Calculated properties

Crystal, Case, Theory, Remark, Coverage-induced change in adsorption energy from the clean surface (positive if weaker) [eV]
N₂(ads) on Ru(0001) at a preadsorbed hfac coverage of 1.3 nm⁻², "1.59 nm² cell, hfac: hexafluoroacetylacetonate", rev-vdW-DF2, this method missed its lab check on clean surfaces; the clean surface's cell may differ in width, -0.05
MoCl₅ on Al-precovered Mo(110) (14.3 Al/nm²), A = 1.12 nm², r2SCAN+rVV10//rev-vdW-DF2, the same calculation in rev-vdW-DF2 missed its lab check on clean surfaces; it may split as it lands; an adsorbed state may be short-lived, 2.14
CH₃CH(CH₃)OH(ads) on Ir(111) at a preadsorbed hfac coverage of 1.9 nm⁻², "1.61 nm² cell, hfac: hexafluoroacetylacetonate", r2SCAN+rVV10//rev-vdW-DF2, the same calculation in rev-vdW-DF2 missed its lab check on clean surfaces; the clean surface's cell may differ in width, -0.29